compound  symmetry  functional  plasma frequency [eV]  rms Fermi velocity [×10⁵ m/s]  resistivity times mean free path [×10⁻¹⁶ Ω m²]  lowest plasma frequency [eV]  highest plasma frequency [eV]  resistivity times mean free path along best axis [×10⁻¹⁶ Ω m²]
NbRu$_5$Zr$_4$  P4/mmm  r²SCAN  4.08  5.09  16.9  3.31  4.42  14.2